Calculated properties

1. PuO2 (Fm-3m, no. 225): HSE maximum local spin moment 3.726 Bohr magnetons
2. Zn3AgBa2Sb4 (P-4m2, no. 115): PET-OMat-S (machine-learned potential) bulk elastic modulus 46 GPa